First-principles data

beta-Ga₂O₃ [C2/m], V_O, orientation-averaged, oxygen site of coordination number 4, charge state +2, defects at 1E20/cm3, phonon scattering by carriers ignored | r2SCAN + T-matrix and Boltzmann transport (remark: this method missed its lab check on dopants that give free carriers; the defect's scattering is probably a little low; probably a little high, from the phonon mesh; a lower structure may have been missed; this charge state may not be the stable one) | relative decrease in lattice thermal conductivity κ_L at 300 K 19 % | Δ(1/κ) at 300 K 12 m K/kW
otherwise H-terminated 4H-SiC(112̄0), band of the Si-H stretch of SiH bonded to three C (the higher in wavenumber of 2 such; 2 modes per cell) at the reacting site before the step SiH4(g) → SiH3* + H* (at two bonded surface atoms (bare Si and bare C)), simulation cell of 1.1 nm² | rev-vdW-DF2 | average length of the bonds undergoing the stretching vibration 1.497 Å
non-crystalline In–Ga–Zn oxide with [In]:[Ga]:[Zn] = 1:1:2, O atom (neighbours Zn at 1.88 Å (which has 4 O), In at 2.18 Å (6 O), In at 2.18 Å (6 O), In at 2.27 Å (6 O); 2.42 Å from the defect) with the most spin in its sphere at interstitial H (charge 0; as H on metal; nearest metals Zn at 1.7 Å, In at 1.8 Å, Zn at 2.7 Å, Ga at 3.3 Å and In at 3.4 Å) | HSE06 on r2SCAN geometries (remark: a learned potential made the glass; the structure isn't a minimum in HSE06; this form is never the stable one in HSE06) | l = 0 component of the spin population in the atom's PAW augmentation sphere 0.005 electrons | l = 1 projected spin population in the atom's PAW augmentation sphere 0.258 electrons
gas-phase dissociative electron attachment e⁻ + GeCl2(OiPr) → GeCl2 + OiPr⁻ | B2GP-PLYP-D3(BJ)//ωB97X-D3(BJ) (remark: not checked against measurements) | thermochemical threshold E_th(0 K) 0.10 eV
freestanding (010)-oriented antipolar Pbca Hf₀.₅Zr₀.₅O₂ thin film with a thickness of 6 cation layers, Miller indices referred to a 10.0 × 5.2 × 5.1 Å cell, alternating Hf and Zr planes, 5 H₂O adsorbed per 51 Å² cell on each surface | r2SCAN on r2SCAN+rVV10 geometries (remark: not checked against measurements; some molecules are loosely bound and turn easily; sensitive to the arrangement of H) | absolute vacuum-level difference between the two surfaces 0.20 eV
reaction MoCp(CO)2(NO)* + O* → Mo(CO)2(NO)* + cyclo[CH(O)CHCHCHCH]* on Mo(110) | RPBE//rev-vdW-DF2 (remark: this method puts whole depositions too far uphill) | reaction energy with each species adsorbed separately 2.14 eV
SiH2Cl2 adsorbed on Ni-terminated δ-Ni2Si(100) (axes b < a < c) precovered with 2.9 PF3 per nm², A = 1.05 nm² | r2SCAN+rVV10//rev-vdW-DF2 (remark: the same calculation in rev-vdW-DF2 missed its lab check on clean surfaces; the layer rearranges into a higher form than its reference, and a lower one may exist; it may split as it lands) | adsorption energy ΔE_ads (exothermic negative) -1.69 eV | coverage-induced change in adsorption energy from the clean surface (positive if weaker) 0.46 eV
non-crystalline In–Ga–Zn oxide with [In]:[Ga]:[Zn] = 1:1:4, O atom (neighbours Zn at 1.88 Å (which has 3 O), Zn at 2.11 Å (4 O), In at 2.15 Å (6 O), In at 2.21 Å (6 O); 2.75 Å from the defect) at an O vacancy holding one H (charge +1; as H on metal; the missing O was bonded to 1 Ga and 2 Zn; nearest metals Zn at 1.9 Å, Ga at 1.9 Å, Zn at 2.3 Å, Zn at 3.5 Å and In at 3.6 Å) | r²SCAN (remark: not checked against measurements; a learned potential made the glass; without the cell's charged background, about 0.2 eV higher per unit of positive charge; with the core hole its sign may differ) | O 1s BE shift (initial state only) vs. mean O BE of the defect-free film 0.52 eV | initial-state chemical shift of the O 1s XPS binding energy from the same atom's defect-free value 0.40 eV
gaseous TiBr, name: titanium monobromide | ωB97M-V//ωB97X-D3(BJ) (remark: the doublet is spin-contaminated, so the true gap may differ much) | electronic energy of the doublet relative to the quartet 0.32 eV
the gas-phase reaction MgCp2(NH3) → MgCp2 + NH3 | r2SCAN-D4//PBE0-D3(BJ) (remark: not checked against measurements) | bond dissociation enthalpy, ΔH_298 35.3 kJ/mol
the Σ57 (445)[1-10] symmetric tilt grain boundary in CsCl-type RuAl | r2SCAN + Landauer transport (remark: this method missed its lab check on pure metals' clean boundaries) | area-normalized resistance 1.39 fΩ m² | average electron reflection coefficient 65.9 % | Landauer–Büttiker conductance per unit area 0.4730 ×10¹⁵ S/m²
Mo(PF₃)₂(a) → Mo(PF₃)(a) + PF₃(a) at the Si-terminated Mo₃Si(110) surface | harmonic transition-state theory on optB88-vdW//rev-vdW-DF2 (remark: the same calculation in rev-vdW-DF2 missed its lab check on barriers) | log10 k_f(200 °C) in s⁻¹ 2.6 | log10 k_f(300 °C) in s⁻¹ 4.6 | log10 k_f(400 °C) in s⁻¹ 6.0 | common logarithm of the rate constant of the back reaction in s⁻¹ per site, at 300 °C and unit coverages 4.7
InGaZnO₄ (amorphous, low density, 4.75 g/cm³), In atom (bonded to 5 O; 3.60 Å from the defect) at an O vacancy holding one H (charge +1; as H on metal; the missing O was bonded to 2 Ga and 1 Zn; nearest metals Zn at 2.0 Å, Ga at 2.5 Å, Ga at 3.3 Å, In at 3.6 Å and In at 3.7 Å) | r²SCAN (remark: not checked against measurements; a learned potential made the glass; includes a lasting rearrangement of the glass; without the cell's charged background, about 0.2 eV higher per unit of positive charge; with the core hole its sign may differ) | In 1s BE shift (initial state only) vs. mean In BE of the defect-free film 0.31 eV | initial-state chemical shift of the In 1s XPS binding energy from the same atom's defect-free value -0.21 eV
4H-SiC with SiO₂ films on its polar faces, C atom (bonded to 1 H at 1.08 Å and 3 Si at 1.86 to 1.87 Å; bonded to the added H; 3.9 Å into the 4H-SiC from the interface at the Si face (0001) of 4H-SiC) at a Si vacancy with added 4 H (charge 0; 3.2 Å into the 4H-SiC from the interface at the Si face (0001) of 4H-SiC) in a stack | r2SCAN ΔSCF on HSE06 geometries (remark: atoms' shifts narrowly missed their lab check; one small model of the interface) | C 1s XPS chemical shift from the mean binding energy in the defect-free 4H-SiC interior 0.03 eV
oxygen vacancy near the a-SiO₂/a-InGaZnO₄ interface, d = 3.3 Å from interface 1 into a-InGaZnO₄, first shell 1 Ga / 1 In / 2 Zn, E_F = E_V (a-InGaZnO₄), μ ref. O₂ molecule | HSE (remark: one site in one model; includes a wider rearrangement of the stack; not converged with the cell's size; a lower structure may be missing; not checked against measurements) | E_f (q = +2) -2.33 eV
interstitial H in non-crystalline In-Zn oxide of metal ratio In:Zn = 5:1, 174-atom supercell, sample 7, E_F at the CBM, referenced to ½H₂ | HISS (remark: a learned potential made the glass; not checked against measurements) | ΔE_f of the most stable configuration among the sites, q = +1 -1.38 eV | energy of formation at the most favourable site (charge -1, only the hydride included at -1) 0.57 eV | lowest formation energy over all sites for a hydroxyl next to two trapped electrons at charge -1 0.81 eV
hydroxylated monoclinic HfO2(-111), with 2.3 terminal OH and 2.3 bridging OH per nm², surface O atom (bonded to Hf, and to Hf of the adsorbate; 0.1 Å above the adsorbate-free surface's top heavy atom) beside the adsorbed product of the step (O)2HfCl2* + H2O → (O)2HfCl(OH)* + HCl (earlier: HfCl4 binds at O-H and loses Cl as HCl, then the grafted group loses Cl as HCl to another O-H), coverage 0.76 per nm² | r2SCAN on r2SCAN+rVV10 geometries (remark: the product may have lower forms) | ground-state q_Bader(O) -1.22 e | net Bader charge of the core-ionized oxygen atom, core-hole charge included -0.72 e
GaAs:Se (F-43m, [Se] = 1.4×10²¹ cm⁻³, 6.25% of the As sublattice), neutral dopants arranged periodically, fixed undoped r2SCAN cell, without spin-orbit interaction | r²SCAN (remark: not checked against measurements) | impurity potential seen by electrons 0.41 eV from E_C at a crystal momentum transfer of 1.11 Å⁻¹ (rms matrix element × V_cell) 41 eV Å³
otherwise H-terminated Si(001)-(2×1) with nonrebonded SB steps, reaction GeH3* + H* → GeH2* + H2(g) (elimination from an adsorbed fragment; the group's H leaves with the other site's H) at two neighbouring atoms of a step's edge (Si-GeH3 and Si-H), surface supercell of 4.73 nm² | HSE06-D3(BJ)//r2SCAN+rVV10 (remark: not checked against measurements) | reaction energy to infinitely separated products (best site among those sampled) 1.03 eV
CoCp2 adsorbed on hydroxylated rutile SnO2(110), with 4.7 terminal OH and 4.7 bridging OH per nm², adsorbed without dissociation, 0.78/nm² | RPBE-D3//r2SCAN+rVV10 (remark: not checked against measurements; a self-trapped state could be lower; the gap nearly closes, so it's sensitive to the cell and method; depends on the slab's thickness) | adsorbate binding energy E_b (more negative = stronger binding) -1.57 eV
Al/Ta co-substituted Hf₀.₅Zr₀.₅O₂ (monoclinic, P21/c) with cation fractions of 6.25% and 6.25%, respectively, coherent with the (001) plane of the polar phase at +2% biaxial strain, in its own most stable orientation, one SQS supercell (Hf₁₄Zr₁₄Al₂Ta₂O₆₄) | r2SCAN+rVV10 | effective coordination number around Al 5.3 | mean bond length of aluminum atoms 1.943 Å | effective coordination number around Hf 6.6 | mean bond length of hafnium atoms 2.123 Å | effective coordination number around Zr 6.5 | mean bond length of zirconium atoms 2.127 Å
α-Al₂O₃, C interstitial, M_tot = 0 μ_B at q = +2, M_tot = 1 μ_B at q = +1, metastable state at q = +2 | HSE (remark: the same atoms are lower as another defect; one charge is never the lowest (negative U); such values missed their lab check) | E(q = +2, R_eq of q = +1) − E(q = +2, R_eq of q = +2) 1.94 eV | Huang–Rhys factor S for relaxation in charge state +2 from the geometry of charge state +1 24 | 1D effective phonon energy ħΩ, charge +2, +2/+1 CCD 77 meV | 1D effective phonon energy ħΩ, charge +1, +2/+1 CCD 57 meV | 0 K emission peak width (FWHM) for capture of a VBM hole by the +1 charge state 0.58 eV
gaseous IrClBr2⁻, doublet, anion of: dibromochloroiridium | B2GP-PLYP-D3(BJ)//ωB97X-D3(BJ) (remark: a ground state's spin is unsure) | electronic energy of the quartet relative to the doublet 0.16 eV
gaseous Ni(EtCp), name: (ethylcyclopentadienyl)nickel | r2SCAN-D4//ωB97X-D3(BJ) (remark: not checked against measurements) | vertical EA 0.89 eV
surface-hydroxylated m-ZrO₂(1̄11) (4.5 OH_br/nm²), surface O atom (bonded to 3 Zr, and to Si of the adsorbate; 0.7 Å below the adsorbate-free surface's top heavy atom) beside reacted SiH2I2 (split into SiH2 (on O and Zr), I (on Zr) and I (with no bond to the surface)), adsorption density 0.75 nm⁻² | PBEsol ΔSCF on r2SCAN+rVV10 geometries (remark: its lab check passed, but had no case like this; other products may be lower) | O 1s binding energy (referenced to the vacuum level of the adsorbate-free surface, calibrated to one measured line) 535.82 eV | O 1s relative binding energy (substrate line set to zero) 0.99 eV
vacant O site in amorphous Ga–Zn oxide (Ga:Zn = 1:2), averaged over 7 sites with 1 Ga and 2 Zn around the O site | HSE (remark: a learned potential made the glass; not checked against measurements; the RPA puts such levels lower in energy) | E_CBM - E(2+/0) 0.35 eV | energy separation E_C − E_T for the +2/0 transition, each charge state having made any downhill hop 0.11 eV
adlayer of CH₃C on the Si termination of NiSi₂(111), A = 1.15 nm² | RPBE//rev-vdW-DF2 (remark: not checked against measurements; the surface itself rearranges) | E_f per adsorbate at 4.3 nm⁻² (average, referenced to CH₄(g) and H₂(g)) 3.06 eV | E_f per adsorbate at 5.2 nm⁻² (average, referenced to CH₄(g) and H₂(g)) 3.05 eV | E_f per adsorbate at 6.1 nm⁻² (average, referenced to CH₄(g) and H₂(g)) 3.03 eV | E_f per adsorbate at 6.9 nm⁻² (average, referenced to CH₄(g) and H₂(g)) 3.11 eV | E_f per adsorbate at 7.8 nm⁻² (average, referenced to CH₄(g) and H₂(g)) 3.22 eV | E_f per adsorbate at 8.7 nm⁻² (average, referenced to CH₄(g) and H₂(g)) 3.40 eV
CdTe [F4̄3m], slip by 1/6[112̄] on the (111) plane, glide set, ε_∥ = −2% (biaxial, in the slip plane, tension positive) | PBEsol on r2SCAN geometries (remark: not checked against measurements) | unstable stacking-fault energy, relaxed only along the normal 576 mJ/m² | GSFE at full slip (normal relaxation only) 12.0 mJ/m²
two-atom system of uncharged S and Sc in free space, lowest-energy state found, classical scattering from the repulsive branch, S incident on Sc at rest, as a function of laboratory energy | scalar-relativistic r2SCAN (remark: not checked against measurements) | −(1/N)(dE/dx)_n at E = 171 eV 273 eV Å² | −(1/N)(dE/dx)_n at E = 514 eV 484 eV Å² | −(1/N)(dE/dx)_n at E = 1713 eV 730 eV Å² | −(1/N)(dE/dx)_n at E = 5139 eV 959 eV Å²
GaN, Ru interstitial, M_tot = 1 μ_B at q = +1, M_tot = 0 μ_B at q = 0, metastable state at q = +1 | DD-r2SCAN (remark: one charge is never the lowest (negative U); the spin is unsure) | configuration-coordinate difference ΔQ between the q = +1 and q = 0 equilibrium geometries 1.29 amu^½ Å | maximum displacement of any atom between the q = +1 and q = 0 geometries 0.10 Å
C54 TiSi2(001) / about 10 Å of melt-quenched TaN / C54 TiSi2(001) junction, mean of 3 small samples, listed from the bottom up, close-packed rows parallel, with a the shortest axis and c the longest | r2SCAN + Landauer transport (remark: this method missed its lab check on sharp joins of pure metals; a learned potential made the glass) | area-normalized resistance 5.78 fΩ m²
GaP [F4̄3m], (110) cleavage, cleaved between atomic layers 1.93 Å apart, each surface terminated by both Ga and P | r2SCAN+rVV10 on r2SCAN geometries (remark: not checked against measurements) | relaxed W_sep (1×1 cell, total for the two surfaces) 2.12 J/m2 | unrelaxed cleavage energy (total for both faces) 3.24 J/m2 | ideal cleavage strength (rigid separation, estimated at the opening where the r2SCAN stress peaks) 20.5 GPa